DFT results

| formula | symmetry | method | result |
|---|---|---|---|
| V2N | R-3m | DFT-PBE | average DOS within approximately ±0.2 eV of the Fermi level 0.840 states/eV per atom; mean magnitude of the group velocity on the Fermi surface 2.906 10⁵ m/s |
| CoNi₂Ge₆ | No. 139 | PW91 | average DOS within approximately ±0.2 eV of the Fermi level 0.392 states/eV per atom |